{"formula": "Na6U2Mo4O21", "sg": "P-1", "xc": "r2SCAN", "nearest neighbours (Mo–O) [Å]": 1.72, "nearest neighbours (U–O) [Å]": 1.84, "nearest neighbours (Na–O) [Å]": 2.28}
{"formula": "monoclinic TlGdSiSe4", "sg": "P21, monoclinic", "xc": "r2SCAN+rVV10", "nearest neighbours (Si–Se) [Å]": 2.25, "nearest neighbours (Gd–Se) [Å]": 2.92, "nearest neighbours (Tl–Se) [Å]": 3.28}
{"formula": "monoclinic Cu2ZrTeSe2", "sg": "C2/m, monoclinic", "xc": "r2SCAN", "nearest neighbours (Cu–Se) [Å]": 2.40, "nearest neighbours (Zr–Se) [Å]": 2.55, "nearest neighbours (Cu–Te) [Å]": 2.59}
{"formula": "orthorhombic cesium hafnium oxide Cs2HfO3", "sg": "Cmcm, orthorhombic", "xc": "r2SCAN", "nearest neighbours (Hf–O) [Å]": 1.91, "nearest neighbours (Cs–O) [Å]": 3.07}
{"formula": "K2UO2S2", "sg": "C2/m", "xc": "r2SCAN", "nearest neighbours (U–O) [Å]": 1.83, "nearest neighbours (U–S) [Å]": 2.72, "nearest neighbours (K–O) [Å]": 2.75}
{"formula": "orthorhombic SrCaZnAl intermetallic", "sg": "Amm2, orthorhombic", "xc": "r2SCAN", "nearest neighbours (Zn–Al) [Å]": 2.51, "nearest neighbours (Ca–Al) [Å]": 3.17, "nearest neighbours (Sr–Zn) [Å]": 3.22}
{"formula": "tetragonal MnCoGa intermetallic", "sg": "I4mm, tetragonal", "xc": "r2SCAN", "nearest neighbours (Co–Ga) [Å]": 2.51, "nearest neighbours (Mn–Co) [Å]": 2.53}
{"formula": "tetragonal YbPd2SiP", "sg": "I4mm, tetragonal", "xc": "r2SCAN", "nearest neighbours (Si–P) [Å]": 2.22, "nearest neighbours (Pd–Si) [Å]": 2.43, "nearest neighbours (Yb–P) [Å]": 3.07}